Simulation summary

| compound | system | functional | remark | isotropic hyperfine parameter a(⁶⁹Ga) [MHz] | anisotropic part (A∥ − a_iso)/2 of the ⁶⁹Ga hyperfine interaction [MHz] |
|---|---|---|---|---|---|
| GaN | complex formed by a Cd substitutional on Ga and a Cd substitutional on Ga, charge +1, spin 3/2, about C1 symmetry, nucleus: Ga with 4 N at 1.90 to 1.96 Å, 4.09 Å from the atom with the most spin | PBEsol on HSE06 geometries | the isotropic part lacks core polarization | -20.9 | 0.77 |